Computed values

amorphous GaZnO_x (Ga/Zn = 1/1), O atom (neighbours Ga at 1.86 Å (which has 5 O), Zn at 1.93 Å (4 O), Zn at 1.95 Å (5 O); 3.22 Å from the defect) at an O vacancy (charge +2; the missing O was bonded to 1 Ga and 3 Zn; nearest metals Ga at 2.5 Å, Zn at 2.6 Å, Zn at 2.7 Å, Zn at 2.8 Å and Ga at 3.6 Å), 1 eV broadening applied, energy calibrant: measured ZnO peak; r2SCAN with a full core hole (remark: such values missed their lab check; a learned potential made the glass; includes a lasting rearrangement of the glass); onset energy of the oxygen K-edge NEXAFS spectrum at the 0.25 Mb level: 532.00 eV; center of gravity of the O K-edge absorption from 528 to 548 eV: 538.61 eV; O K-edge XANES peak energy (peak 1 of 3): 534.1 eV; O K-edge photoabsorption peak location (no. 2 of 3): 537.0 eV; O K-edge XANES peak position (peak 3 of 3): 544.2 eV
(V_N + F) near the interface of polar-oriented GaN with overlying Si3N4, GaN(0001)/a-Si3N4, Ga face, interface 1, distance 5.1 Å into a-Si3N4; HSE06 (remark: one site in one model; includes a wider rearrangement of the stack; its rebonding leaves an atom further out short of a bond; not checked against measurements); F binding energy (positive if bound) relative to interstitial F 4.7 Å into amorphous Si3N4, Fermi level at the VBM of GaN: 2.65 eV
the reaction Ti(CH3)2Cp2* → Ti(CH2)(CH3)Cp2* + H* on Si-terminated C54-TiSi2(111) precovered with 2.8 (Cp) per nm², 1.82 nm² cell; rev-vdW-DF2 (remark: this method missed its lab check on clean surfaces' barriers; the layer rearranges into a higher form than its reference, and a lower one may exist; any barrier to entering the layer is left out); saddle-point energy with respect to the gaseous reactant: 0.29 eV
the reaction Si(CH3)3(N(C(CH3)(NCH3))(CH3))* → Me-amd* + Si(CH3)3* on Ni(111), Me-amd: N,N'-dimethylacetamidinate; rev-vdW-DF2 (remark: this method missed its lab check); reaction barrier measured from the adsorbed reactant: 0.91 eV; saddle-point energy with respect to the gaseous reactant: -0.57 eV